First-principles data

formula, space group, case, functional, remark, result
Zn2AlO3F, P41, -, r²SCAN, -, theoretical band-gap energy 2.82 eV
Ca₂AlNbO₆, "R-3, no. 148", (10-14) surface plane, r²SCAN, -, γ_surf 1.52 J/m²
Ba₂Gd₅Bi₂Te₅, "I4/mmm, no. 139", (001) surface plane, r²SCAN, -, workfunction 1.81 eV
Sr3AlHO4, I4/mcm, -, "an estimate of Ce³⁺'s light (r2SCAN+U ΔSCF and a learned potential's force constants, scaled to measurement)", -, estimated photon energy of 5d → 4f emission from trivalent cerium 3.07 eV
Ca₂Y₂HfSi₃O₁₃, "P-1, no. 2", -, r2SCAN+rVV10, -, density 4.90 g/cm^3; signed distance to the hull of all other phases (positive above) 23 meV per atom; cohesive energy per atom 6.93 eV per atom
La₅Zn₂O₂, "Ima2, no. 46", -, r2SCAN+rVV10, -, average volume per atom 26.0 Å³/atom
SrZn₃O₄, "P2/c, no. 13", -, r2SCAN+rVV10, -, formation enthalpy -1.93 eV per atom
YPtAlO₅, "Pbam, no. 55", -, r²SCAN, -, magnetization M 0.00 Bohr magnetons per atom
SrCuZnGaSe₂S₂, "P3₁, no. 144", phosphorus replacing sulfur, "r2SCAN, against HSE06's band edges", -, donor ionisation energy (EC − ED) 2.47 eV; acceptor energy level EA measured from the top of the valence band 0.83 eV; ionisation energy of the defect's deepest level with respect to the closer band edge 0.83 eV; acceptor PL peak energy 1.44 eV; classical energy barrier to non-radiative capture at the defect 2.46 eV
NiSc7I12, R-3, -, r2SCAN+rVV10, the magnetic order is undecided, magnetization M 0.00 Bohr magnetons per atom
GaF3, R-3c, (11-20) surface, r2SCAN+rVV10, -, γ_surf 1.01 J/m²
Hf₅Te₄, "I4/m, no. 87", (110) surface plane, r²SCAN, -, hydrogen adsorption energy calculated with the r²SCAN functional -0.46 eV; nitrogen adsorption energy calculated with the r²SCAN functional -0.86 eV; E_ads(H) − E_ads(N) (r2SCAN) 0.40 eV
pyrochlore lutetium digermanate, "Fd-3m, no. 227", -, r²SCAN, without LO-TO splitting, highest-frequency Γ mode without LO–TO splitting 774 cm^-1
Pd13Be11Ga2, Cmmm, -, PBEsol, -, formation enthalpy -0.61 eV per atom
CaMgCl₄, "I4₁/a, no. 88", -, r2SCAN+rVV10, -, density 2.41 g/cm^3; signed distance to the hull of all other phases (positive above) 45 meV per atom; cohesive energy per atom 4.02 eV per atom
Mn₂Rh₂Sb, "P-3m1, no. 164", (01-11) surface plane, RPBE, -, oxygen adsorption energy calculated with the RPBE functional -0.29 eV; DFT-RPBE CO adsorption energy -1.41 eV; RPBE adsorption energy difference ΔE_O − ΔE_CO 1.12 eV
RbYTe₄, "P4/nbm, no. 125", (001) surface plane, r2SCAN+rVV10, -, IP 1.29 eV
W₃₁N₄₈, "C2, no. 5", -, r²SCAN, the magnetic order is undecided, magnetization M 0.02 Bohr magnetons per atom
Ba₆IrGa₂, "P-62m, no. 189", -, r²SCAN, -, average volume per atom 38.2 Å³/atom
RbLiBa₂Th₄CO₃F₁₂, "Cmme, no. 67", -, G0W0@r2SCAN, -, bandgap calculated with G0W0 4.64 eV
CsHf₆Zr₃N₁₂, "P31m, no. 157", -, r²SCAN, -, density 7.70 g/cm^3; cohesive energy per atom 6.88 eV per atom; D(EF) 0.212 per eV per atom
Cu₂HgGeTeSe₃, "Cm, no. 8", -, r2SCAN+rVV10, -, magnetization M 0.00 Bohr magnetons per atom
orthorhombic zinc tin nitride, "Pna2₁, no. 33", -, r2SCAN+rVV10, -, average volume per atom 13.4 Å³/atom
InGaSeS₂, "R-3m, no. 166", -, HSE06+D3, -, average volume per atom 22.7 Å³/atom
Cu4O3(O2), P-4m2, -, PBEsol, -, density 5.66 g/cm^3; signed distance to the hull of all other phases (positive above) 100 meV per atom; D(EF) 0.41 per eV per atom
BaPbTi₂O₆, "I4mm, no. 107", (110) surface plane, r²SCAN, -, γ_surf 0.94 J/m²
rubidium tetraiodozincate, "P2₁/m, no. 11", -, HSE06, -, theoretical band-gap energy 4.21 eV
IrGe₄, "P3₁21, no. 152", -, r²SCAN, -, average volume per atom 17.6 Å³/atom
Ac₂ScAlO₆, "R-3, no. 148", -, r²SCAN, -, formation enthalpy -3.71 eV per atom
Cs₃YF₆, "Ia-3, no. 206", (111) surface plane, r2SCAN+rVV10, -, γ_surf 0.28 J/m²
CsTa₃MoSi₈N₁₆, "Pmm2, no. 25", (010) surface plane, r²SCAN, -, γ_surf 0.22 J/m²
AlSi₃C₃N, "P3m1, no. 156", (11-20) surface plane, r²SCAN, -, γ_surf 2.91 J/m²